Calculated properties

1. tetragonal CeSbN in P4/nmm, #129: DFT-PBEsol common logarithm of the Kondo scale T_K in K 4.3, fraction of time with no 4f electrons on Ce within the Kondo model 48 %, mean hybridisation ⟨Δ_4f⟩ from −3 to 0 eV relative to E_F 412 meV